DFT results

Mg(ClO₄)₂ (C2/m) by HSE06 -> theoretical band gap 7.78 eV
Li2Mg(CO3)2 (C2) by PBE0 -> theoretical band gap 8.06 eV
Fe₈Si₃O₁₆ (Pm) by HSE06 -> theoretical band gap 1.05 eV
Na2PtTe2 (Cmc21) by HSE06 -> theoretical band gap 1.43 eV